{"compound": "CdSb2S4", "space_group": "C2/m", "system": "(101) facet", "method": "DFT (r2SCAN)", "surface energy γ [J/m2]": 0.16}
{"compound": "Sc3Tc", "space_group": "P63/mmc", "method": "r2SCAN+rVV10, for the best-conducting or the mean polarisation", "remark": "above a zero of ε1 at 0.42 eV that is too damped to count", "lowest plasmon excitation energy (polarization-averaged or polarized along the best-conducting direction) [eV]": 9.64}
{"compound": "InAs2Te", "space_group": "P4/mmm", "method": "r2SCAN+rVV10", "G-modulus [GPa]": 34, "Young's modulus of elasticity [GPa]": 87}
{"compound": "beryllium phosphide BeP2", "space_group": "C2/c", "method": "hybrid DFT (HSE06)", "calculated Eg (direct) [eV]": 1.64, "theoretical density [g/cm³]": 2.51, "formation energy with respect to competing phases [meV/atom]": -226, "measured": "BeP2 (phase not stated): density = 2.49 g/cm³"}